DFT results

compound, system, method, remark, result
reaction of Zn(CH₃)₂ with CH₃OH to form Zn(CH₃O)(CH₃) and CH₄ in the gas phase, -, transition-state theory with Eckart tunneling on r2SCAN-D4//ωB97X-D3(BJ), the same calculation in ωB97M-V missed its lab check on rates, "log10 of the rate constant in cm³ molecule⁻¹ s⁻¹ (100 °C, high-pressure limit) -19.7; log10 of the rate constant in cm³ molecule⁻¹ s⁻¹ (200 °C, high-pressure limit) -18.4; log10 of the rate constant in cm³ molecule⁻¹ s⁻¹ (300 °C, high-pressure limit) -17.4; log10 of the rate constant in cm³ molecule⁻¹ s⁻¹ (400 °C, high-pressure limit) -16.7"
gas-phase protolytic ligand exchange between TaF₅ and CH₃CH(CH₃)OH forming Ta(CH₃CH(CH₃)O)F₄ and HF, -, transition-state theory with Eckart tunneling on r2SCAN-D4//ωB97X-D3(BJ), "the same calculation in ωB97M-V missed its lab check on rates; overstated, as the saddle lies below the reactants", "log10 of the rate constant in cm³ molecule⁻¹ s⁻¹ (100 °C, high-pressure limit) -12.5; log10 of the rate constant in cm³ molecule⁻¹ s⁻¹ (200 °C, high-pressure limit) -13.0; log10 of the rate constant in cm³ molecule⁻¹ s⁻¹ (300 °C, high-pressure limit) -13.3; log10 of the rate constant in cm³ molecule⁻¹ s⁻¹ (400 °C, high-pressure limit) -13.6"
gas-phase reaction Hf(CH3)2Cp2 + HOSiH2OSiH2OH → Hf(OSiH2OSiH2OH)(CH3)2Cp + CpH, second reactant: a molecular model of a pair of neighbouring silanols; surface modeled: silica, transition-state theory with Eckart tunneling on PW6B95-D3(BJ)//ωB97X-D3(BJ), "not checked against measurements; a proton relay through the neighboring OH wasn't searched, and can be far lower; another of the model's groups binds in the highest saddle, which may lie too low; part of the path wasn't followed, so the barrier may be higher", "log10 of the rate constant in cm³ molecule⁻¹ s⁻¹ (100 °C, high-pressure limit) -23.7; log10 of the rate constant in cm³ molecule⁻¹ s⁻¹ (200 °C, high-pressure limit) -22.4; log10 of the rate constant in cm³ molecule⁻¹ s⁻¹ (300 °C, high-pressure limit) -21.5; log10 of the rate constant in cm³ molecule⁻¹ s⁻¹ (400 °C, high-pressure limit) -20.8"
gas-phase ligand exchange MoH2Cp2 + SiH2I2 → MoHCp2I + SiH3I, -, transition-state theory with Eckart tunneling on r2SCAN-D4//ωB97X-D3(BJ), "not checked against measurements; part of the path wasn't followed, so the barrier may be higher", "log10 of the rate constant in cm³ molecule⁻¹ s⁻¹ (100 °C, high-pressure limit) -27.8; log10 of the rate constant in cm³ molecule⁻¹ s⁻¹ (200 °C, high-pressure limit) -25.1; log10 of the rate constant in cm³ molecule⁻¹ s⁻¹ (300 °C, high-pressure limit) -23.3; log10 of the rate constant in cm³ molecule⁻¹ s⁻¹ (400 °C, high-pressure limit) -22.1"
formation of Pt(SiH₂Cl)(CH₃)₂Cl from Pt(CH₃)₂ and SiH₂Cl₂ by gas-phase oxidative addition, -, transition-state theory with Eckart tunneling on r2SCAN-D4//ωB97X-D3(BJ), "the same calculation in ωB97M-V missed its lab check on rates; overstated, as the saddle lies below the reactants; may be far slower at low pressure", "log10 of the rate constant in cm³ molecule⁻¹ s⁻¹ (100 °C, high-pressure limit) -9.6; log10 of the rate constant in cm³ molecule⁻¹ s⁻¹ (200 °C, high-pressure limit) -9.5; log10 of the rate constant in cm³ molecule⁻¹ s⁻¹ (300 °C, high-pressure limit) -9.6; log10 of the rate constant in cm³ molecule⁻¹ s⁻¹ (400 °C, high-pressure limit) -9.9"
the gas-phase reaction HfCl4 + Si(NH2)3 → HfCl3 + SiCl(NH2)3, "second reactant: a molecular model of a K centre, which is a threefold Si with an unpaired electron; surface modeled: silicon nitride", transition-state theory with Eckart tunneling on r2SCAN-D4//ωB97X-D3(BJ), "not checked against measurements; in ωB97M-V at 300 °C it's limited by collisions, so only an upper bound; the pair has a much lower bound form, so the molecule may stay on the site instead; another of the model's groups binds in the highest saddle, which may lie too low; overstated, as the saddle lies below the reactants; the pair may be trapped as a complex; strong spin-orbit coupling is left out", "log10 of the rate constant in cm³ molecule⁻¹ s⁻¹ (100 °C, high-pressure limit) -11.0; log10 of the rate constant in cm³ molecule⁻¹ s⁻¹ (200 °C, high-pressure limit) -10.7; log10 of the rate constant in cm³ molecule⁻¹ s⁻¹ (300 °C, high-pressure limit) -10.6; log10 of the rate constant in cm³ molecule⁻¹ s⁻¹ (400 °C, high-pressure limit) -11.0"
the gas-phase oxidative addition RhCl(CO) + H2O → RhH(OH)Cl(CO), -, transition-state theory with Eckart tunneling on r2SCAN-D4//ωB97X-D3(BJ), "the same calculation in ωB97M-V missed its lab check on rates; needs a change of spin, so may be far slower; may be far slower at low pressure", "log10 of the rate constant in cm³ molecule⁻¹ s⁻¹ (100 °C, singlet path, high-pressure limit) -13.2; log10 of the rate constant in cm³ molecule⁻¹ s⁻¹ (200 °C, singlet path, high-pressure limit) -13.1; log10 of the rate constant in cm³ molecule⁻¹ s⁻¹ (300 °C, singlet path, high-pressure limit) -12.9; log10 of the rate constant in cm³ molecule⁻¹ s⁻¹ (400 °C, singlet path, high-pressure limit) -12.8"
formation of MoO₂(N(CH₃)₂)I and SiH₃I from MoO₂I₂ and SiH₃N(CH₃)₂ in the gas phase, -, transition-state theory with Eckart tunneling on ωB97M-V//ωB97X-D3(BJ), not checked against measurements, "log10 of the rate constant in cm³ molecule⁻¹ s⁻¹ (100 °C, high-pressure limit) -21.8; log10 of the rate constant in cm³ molecule⁻¹ s⁻¹ (200 °C, high-pressure limit) -20.6; log10 of the rate constant in cm³ molecule⁻¹ s⁻¹ (300 °C, high-pressure limit) -19.8; log10 of the rate constant in cm³ molecule⁻¹ s⁻¹ (400 °C, high-pressure limit) -19.2"
bimolecular gas-phase exchange NbF₅ + AlH₃ → NbHF₄ + AlH₂F, -, transition-state theory with Eckart tunneling on CCSD(T)//ωB97X-D3(BJ), "not checked against measurements; in ωB97M-V at 300 °C it's limited by collisions, so only an upper bound; overstated, as the saddle lies below the reactants; its basis overbinds saddles with such heavy atoms, so the barrier is probably too low", "log10 of the rate constant in cm³ molecule⁻¹ s⁻¹ (100 °C, high-pressure limit) -9.4; log10 of the rate constant in cm³ molecule⁻¹ s⁻¹ (200 °C, high-pressure limit) -9.3; log10 of the rate constant in cm³ molecule⁻¹ s⁻¹ (300 °C, high-pressure limit) -9.3; log10 of the rate constant in cm³ molecule⁻¹ s⁻¹ (400 °C, high-pressure limit) -9.2"
the gas-phase reaction SiCl3(CH2CH2CH3) + cyclo[OSiH2OSiH2] → SiCl2(CH2CH2CH3)(OSiH2OSiH2Cl), second reactant: a molecular model of a siloxane ring of two Si; surface modeled: silica, transition-state theory with Eckart tunneling on PBE0-D3(BJ)//ωB97X-D3(BJ), not checked against measurements, "log10 of the rate constant in cm³ molecule⁻¹ s⁻¹ (100 °C, high-pressure limit) -20.1; log10 of the rate constant in cm³ molecule⁻¹ s⁻¹ (200 °C, high-pressure limit) -19.2; log10 of the rate constant in cm³ molecule⁻¹ s⁻¹ (300 °C, high-pressure limit) -18.5; log10 of the rate constant in cm³ molecule⁻¹ s⁻¹ (400 °C, high-pressure limit) -18.0"
the gas-phase reaction CH3CH2OH + Si(OCH3)(OSiH3)3 → Si(OH)(OSiH3)3 + CH3CH2OCH3, second reactant: a molecular model of a methoxy group; surface modeled: silica, transition-state theory with Eckart tunneling on r2SCAN-D4//ωB97X-D3(BJ), not checked against measurements, "log10 of the rate constant in cm³ molecule⁻¹ s⁻¹ (100 °C, high-pressure limit) -49.5; log10 of the rate constant in cm³ molecule⁻¹ s⁻¹ (200 °C, high-pressure limit) -42.3; log10 of the rate constant in cm³ molecule⁻¹ s⁻¹ (300 °C, high-pressure limit) -37.6; log10 of the rate constant in cm³ molecule⁻¹ s⁻¹ (400 °C, high-pressure limit) -34.2"
the gas-phase ligand exchange Si(CH3)3(N(CH3)2) + BH3 → SiH(CH3)2(N(CH3)2) + BH2CH3, -, transition-state theory with Eckart tunneling on CCSD(T)//ωB97X-D3(BJ), not checked against measurements, "log10 of the rate constant in cm³ molecule⁻¹ s⁻¹ (100 °C, high-pressure limit) -21.6; log10 of the rate constant in cm³ molecule⁻¹ s⁻¹ (200 °C, high-pressure limit) -20.1; log10 of the rate constant in cm³ molecule⁻¹ s⁻¹ (300 °C, high-pressure limit) -19.1; log10 of the rate constant in cm³ molecule⁻¹ s⁻¹ (400 °C, high-pressure limit) -18.4"
the gas-phase ligand exchange SiH2Cl2 + Al(N(CH3)2)3 → SiHCl2N(CH3)2 + AlH(N(CH3)2)2, -, transition-state theory with Eckart tunneling on r2SCAN-D4//ωB97X-D3(BJ), "not checked against measurements; a lower saddle may exist; overstated, as the saddle lies below the reactants", "log10 of the rate constant in cm³ molecule⁻¹ s⁻¹ (100 °C, high-pressure limit) -15.2; log10 of the rate constant in cm³ molecule⁻¹ s⁻¹ (200 °C, high-pressure limit) -15.4; log10 of the rate constant in cm³ molecule⁻¹ s⁻¹ (300 °C, high-pressure limit) -15.5; log10 of the rate constant in cm³ molecule⁻¹ s⁻¹ (400 °C, high-pressure limit) -15.5"
addition WOF₄(g) + H₂O(g) → W(OH)₂F₄(g), -, transition-state theory with Eckart tunneling on ωB97M-V//ωB97X-D3(BJ) (ωB97X-V for some structures), not checked against measurements; may be far slower at low pressure, "log10 of the rate constant in cm³ molecule⁻¹ s⁻¹ (100 °C, high-pressure limit) -22.5; log10 of the rate constant in cm³ molecule⁻¹ s⁻¹ (200 °C, high-pressure limit) -20.6; log10 of the rate constant in cm³ molecule⁻¹ s⁻¹ (300 °C, high-pressure limit) -19.3; log10 of the rate constant in cm³ molecule⁻¹ s⁻¹ (400 °C, high-pressure limit) -18.4"
reaction of WF₆ with CH₃OH to form W(CH₃O)F₅ and HF in the gas phase, -, transition-state theory with Eckart tunneling on PBE0-D3(BJ)//ωB97X-D3(BJ), the same calculation in ωB97M-V missed its lab check on rates, "log10 of the rate constant in cm³ molecule⁻¹ s⁻¹ (100 °C, high-pressure limit) -21.6; log10 of the rate constant in cm³ molecule⁻¹ s⁻¹ (200 °C, high-pressure limit) -20.0; log10 of the rate constant in cm³ molecule⁻¹ s⁻¹ (300 °C, high-pressure limit) -18.9; log10 of the rate constant in cm³ molecule⁻¹ s⁻¹ (400 °C, high-pressure limit) -18.1"
gas-phase protolysis Si(CH3)3(N(CH3)2) + HCl → SiCl(CH3)2(N(CH3)2) + CH4, -, transition-state theory with Eckart tunneling on PW6B95-D3(BJ)//ωB97X-D3(BJ), the same calculation in ωB97M-V missed its lab check on rates, "log10 of the rate constant in cm³ molecule⁻¹ s⁻¹ (100 °C, high-pressure limit) -31.1; log10 of the rate constant in cm³ molecule⁻¹ s⁻¹ (200 °C, high-pressure limit) -27.4; log10 of the rate constant in cm³ molecule⁻¹ s⁻¹ (300 °C, high-pressure limit) -25.1; log10 of the rate constant in cm³ molecule⁻¹ s⁻¹ (400 °C, high-pressure limit) -23.4"
gas-phase reaction Si(CH3)2(N(CH3)2)2 + cyclo[OSiH2OSiH2OSiH2] → Si(CH3)2(N(CH3)2)(OSiH2OSiH2OSiH2N(CH3)2), second reactant: a molecular model of a siloxane ring of three Si; surface modeled: silica, transition-state theory with Eckart tunneling on PBE0-D3(BJ)//ωB97X-D3(BJ), not checked against measurements, "log10 of the rate constant in cm³ molecule⁻¹ s⁻¹ (100 °C, high-pressure limit) -25.7; log10 of the rate constant in cm³ molecule⁻¹ s⁻¹ (200 °C, high-pressure limit) -23.9; log10 of the rate constant in cm³ molecule⁻¹ s⁻¹ (300 °C, high-pressure limit) -22.8; log10 of the rate constant in cm³ molecule⁻¹ s⁻¹ (400 °C, high-pressure limit) -21.9"
gas-phase abstraction Ni(acac)2 + CH3 → Ni(CH3C(O)CHC(CH2)O)(acac) + CH4, acac: acetylacetonate, transition-state theory with Eckart tunneling on ωB97M-V//ωB97X-D3(BJ), not checked against measurements; a ground state's spin is unsure, "log10 of the rate constant in cm³ molecule⁻¹ s⁻¹ (100 °C, high-pressure limit) -18.4; log10 of the rate constant in cm³ molecule⁻¹ s⁻¹ (200 °C, high-pressure limit) -17.5; log10 of the rate constant in cm³ molecule⁻¹ s⁻¹ (300 °C, high-pressure limit) -16.8; log10 of the rate constant in cm³ molecule⁻¹ s⁻¹ (400 °C, high-pressure limit) -16.3"
gas-phase abstraction reaction of AlH(CH₃)₂ with CH₃ to give Al(CH₃)₂ and CH₄, -, transition-state theory with Eckart tunneling on PW6B95-D3(BJ)//ωB97X-D3(BJ), -, "log10 of the rate constant in cm³ molecule⁻¹ s⁻¹ (100 °C, high-pressure limit) -13.4; log10 of the rate constant in cm³ molecule⁻¹ s⁻¹ (200 °C, high-pressure limit) -13.4; log10 of the rate constant in cm³ molecule⁻¹ s⁻¹ (300 °C, high-pressure limit) -13.3; log10 of the rate constant in cm³ molecule⁻¹ s⁻¹ (400 °C, high-pressure limit) -13.2"
gas-phase abstraction Ir(acac)(cod) + OH → Ir(CH3C(O)CHC(CH2)O)(cod) + H2O, "acac: acetylacetonate, cod: 1,5-cyclooctadiene", transition-state theory with Eckart tunneling on PBE0-D3(BJ)//ωB97X-D3(BJ), "not checked against measurements; part of the path wasn't followed, so the barrier may be higher; overstated, as the saddle lies below the reactants", "log10 of the rate constant in cm³ molecule⁻¹ s⁻¹ (100 °C, high-pressure limit) -10.6; log10 of the rate constant in cm³ molecule⁻¹ s⁻¹ (200 °C, high-pressure limit) -11.4; log10 of the rate constant in cm³ molecule⁻¹ s⁻¹ (300 °C, high-pressure limit) -11.8; log10 of the rate constant in cm³ molecule⁻¹ s⁻¹ (400 °C, high-pressure limit) -12.1"
gas-phase reaction MoOCl4 + SiF(OH)(OSiH3)2 → Mo(OSiF(OSiH3)2)(OH)Cl4, second reactant: a molecular model of a silanol beside a fluoride; surface modeled: silica, transition-state theory with Eckart tunneling on PBE0-D3(BJ)//ωB97X-D3(BJ) (ωB97X-V for some structures), not checked against measurements, "log10 of the rate constant in cm³ molecule⁻¹ s⁻¹ (100 °C, high-pressure limit) -28.4; log10 of the rate constant in cm³ molecule⁻¹ s⁻¹ (200 °C, high-pressure limit) -26.0; log10 of the rate constant in cm³ molecule⁻¹ s⁻¹ (300 °C, high-pressure limit) -24.4; log10 of the rate constant in cm³ molecule⁻¹ s⁻¹ (400 °C, high-pressure limit) -23.3"
the gas-phase reaction CH3CH2SH + Si(CH3)(OSiH3)3 → CH4 + Si(OSiH3)3(SCH2CH3), second reactant: a molecular model of a methyl; surface modeled: a low-k organosilicate, transition-state theory with Eckart tunneling on r2SCAN-D4//ωB97X-D3(BJ), not checked against measurements, "log10 of the rate constant in cm³ molecule⁻¹ s⁻¹ (100 °C, high-pressure limit) -45.1; log10 of the rate constant in cm³ molecule⁻¹ s⁻¹ (200 °C, high-pressure limit) -39.1; log10 of the rate constant in cm³ molecule⁻¹ s⁻¹ (300 °C, high-pressure limit) -35.1; log10 of the rate constant in cm³ molecule⁻¹ s⁻¹ (400 °C, high-pressure limit) -32.3"
the gas-phase protolysis BBr3 + N2H4 → BBr2NHNH2 + HBr, -, transition-state theory with Eckart tunneling on ωB97M-V//ωB97X-D3(BJ), "this method missed its lab check on rates; overstated, as the saddle lies below the reactants", "log10 of the rate constant in cm³ molecule⁻¹ s⁻¹ (100 °C, high-pressure limit) -12.0; log10 of the rate constant in cm³ molecule⁻¹ s⁻¹ (200 °C, high-pressure limit) -12.4; log10 of the rate constant in cm³ molecule⁻¹ s⁻¹ (300 °C, high-pressure limit) -12.7; log10 of the rate constant in cm³ molecule⁻¹ s⁻¹ (400 °C, high-pressure limit) -12.9"
the gas-phase oxidative addition RhCl(CO) + N2H4 → Rh(NH2)2Cl(CO), -, transition-state theory with Eckart tunneling on ωB97M-V//ωB97X-D3(BJ), "this method missed its lab check on rates; part of the path wasn't followed, so the barrier may be higher; needs a change of spin, so may be far slower; a far lower saddle may exist; may be far slower at low pressure; another path may be far faster", "log10 of the rate constant in cm³ molecule⁻¹ s⁻¹ (100 °C, triplet path, high-pressure limit) -23.7; log10 of the rate constant in cm³ molecule⁻¹ s⁻¹ (200 °C, triplet path, high-pressure limit) -21.6; log10 of the rate constant in cm³ molecule⁻¹ s⁻¹ (300 °C, triplet path, high-pressure limit) -20.1; log10 of the rate constant in cm³ molecule⁻¹ s⁻¹ (400 °C, triplet path, high-pressure limit) -19.0"
gas-phase protolysis Ru(C2H5)Cp(CO)2 + CH3OH → Ru(C2H5)(CH3O)(CO)2 + CpH, -, transition-state theory with Eckart tunneling on PW6B95-D3(BJ)//ωB97X-D3(BJ), "the same calculation in ωB97M-V missed its lab check on rates; part of the path wasn't followed, so the barrier may be higher", "log10 of the rate constant in cm³ molecule⁻¹ s⁻¹ (100 °C, high-pressure limit) -34.9; log10 of the rate constant in cm³ molecule⁻¹ s⁻¹ (200 °C, high-pressure limit) -30.7; log10 of the rate constant in cm³ molecule⁻¹ s⁻¹ (300 °C, high-pressure limit) -27.9; log10 of the rate constant in cm³ molecule⁻¹ s⁻¹ (400 °C, high-pressure limit) -25.9"
bimolecular gas-phase exchange RhF₆ + Al(CH₃)₃ → Rh(CH₃)F₅ + Al(CH₃)₂F, -, transition-state theory with Eckart tunneling on r2SCAN-D4//ωB97X-D3(BJ), "not checked against measurements; in ωB97M-V at 300 °C it's limited by collisions, so only an upper bound; one step's saddle wasn't found in DFT; overstated, as the saddle lies below the reactants; the pair may be trapped as a complex", "log10 of the rate constant in cm³ molecule⁻¹ s⁻¹ (100 °C, high-pressure limit) -9.5; log10 of the rate constant in cm³ molecule⁻¹ s⁻¹ (200 °C, high-pressure limit) -9.5; log10 of the rate constant in cm³ molecule⁻¹ s⁻¹ (300 °C, high-pressure limit) -9.4; log10 of the rate constant in cm³ molecule⁻¹ s⁻¹ (400 °C, high-pressure limit) -9.4"
the gas-phase reaction Al(CH3)3 + HOSiH2OSiH2OH → Al(OSiH2OSiH2OH)(CH3)2 + CH4, second reactant: a molecular model of a pair of neighbouring silanols; surface modeled: silica, transition-state theory with Eckart tunneling on r2SCAN-D4//ωB97X-D3(BJ), "not checked against measurements; a proton relay through the neighboring OH wasn't searched, and can be far lower; overstated, as the saddle lies below the reactants", "log10 of the rate constant in cm³ molecule⁻¹ s⁻¹ (100 °C, high-pressure limit) -10.8; log10 of the rate constant in cm³ molecule⁻¹ s⁻¹ (200 °C, high-pressure limit) -11.8; log10 of the rate constant in cm³ molecule⁻¹ s⁻¹ (300 °C, high-pressure limit) -12.4; log10 of the rate constant in cm³ molecule⁻¹ s⁻¹ (400 °C, high-pressure limit) -12.9"
gas-phase protolysis WH2Cp2 + HCOOH → WH2(HCOO)Cp + CpH, -, transition-state theory with Eckart tunneling on r2SCAN-D4//ωB97X-D3(BJ), the same calculation in ωB97M-V missed its lab check on rates, "log10 of the rate constant in cm³ molecule⁻¹ s⁻¹ (100 °C, high-pressure limit) -31.1; log10 of the rate constant in cm³ molecule⁻¹ s⁻¹ (200 °C, high-pressure limit) -27.6; log10 of the rate constant in cm³ molecule⁻¹ s⁻¹ (300 °C, high-pressure limit) -25.3; log10 of the rate constant in cm³ molecule⁻¹ s⁻¹ (400 °C, high-pressure limit) -23.6"
gas-phase oxidative addition Ir(acac)(cod) + HCl → IrH(acac)(cod)Cl, "acac: acetylacetonate, cod: 1,5-cyclooctadiene", transition-state theory with Eckart tunneling on ωB97M-V//ωB97X-D3(BJ), this method missed its lab check on rates; may be far slower at low pressure, "log10 of the rate constant in cm³ molecule⁻¹ s⁻¹ (100 °C, high-pressure limit) -18.9; log10 of the rate constant in cm³ molecule⁻¹ s⁻¹ (200 °C, high-pressure limit) -17.7; log10 of the rate constant in cm³ molecule⁻¹ s⁻¹ (300 °C, high-pressure limit) -17.0; log10 of the rate constant in cm³ molecule⁻¹ s⁻¹ (400 °C, high-pressure limit) -16.4"
the gas-phase abstraction SiHCl3 + CF3 → SiCl3 + CHF3, -, transition-state theory with Eckart tunneling on ωB97M-V//ωB97X-D3(BJ), -, "log10 of the rate constant in cm³ molecule⁻¹ s⁻¹ (100 °C, high-pressure limit) -16.1; log10 of the rate constant in cm³ molecule⁻¹ s⁻¹ (200 °C, high-pressure limit) -15.6; log10 of the rate constant in cm³ molecule⁻¹ s⁻¹ (300 °C, high-pressure limit) -15.3; log10 of the rate constant in cm³ molecule⁻¹ s⁻¹ (400 °C, high-pressure limit) -15.0"
gas-phase ligand exchange Ta((CH3)3CN)(N(CH3)2)3 + AlH3 → TaH((CH3)3CN)(N(CH3)2)2 + AlH2(N(CH3)2), -, transition-state theory with Eckart tunneling on PBE0-D3(BJ)//ωB97X-D3(BJ), "not checked against measurements; in ωB97M-V at 300 °C it's limited by collisions, so only an upper bound; overstated, as the saddle lies below the reactants; the pair may be trapped as a complex", "log10 of the rate constant in cm³ molecule⁻¹ s⁻¹ (100 °C, high-pressure limit) -9.4; log10 of the rate constant in cm³ molecule⁻¹ s⁻¹ (200 °C, high-pressure limit) -9.3; log10 of the rate constant in cm³ molecule⁻¹ s⁻¹ (300 °C, high-pressure limit) -9.3; log10 of the rate constant in cm³ molecule⁻¹ s⁻¹ (400 °C, high-pressure limit) -9.3"
gas-phase reaction Si(CH3)3(N(CH3)2) + B(OH)(OSiH3)2 → Si(CH3)3(OB(OSiH3)2) + HN(CH3)2, second reactant: a molecular model of boron's hydroxyl; surface modeled: silica, transition-state theory with Eckart tunneling on r2SCAN-D4//ωB97X-D3(BJ), "not checked against measurements; part of the path wasn't followed, so the barrier may be higher", "log10 of the rate constant in cm³ molecule⁻¹ s⁻¹ (100 °C, high-pressure limit) -21.6; log10 of the rate constant in cm³ molecule⁻¹ s⁻¹ (200 °C, high-pressure limit) -20.6; log10 of the rate constant in cm³ molecule⁻¹ s⁻¹ (300 °C, high-pressure limit) -19.8; log10 of the rate constant in cm³ molecule⁻¹ s⁻¹ (400 °C, high-pressure limit) -19.3"